How well do first-principles methods describe CaLa2Cu2O6 (I4/mmm)?

Lattice constant c: calculated: r²SCAN 19.36 Å; GGA-PBEsol 19.17 Å | expt.: 19.517 Å
Lattice constant a: calculated: r²SCAN 3.806 Å; GGA-PBEsol 3.791 Å | expt.: 3.834 Å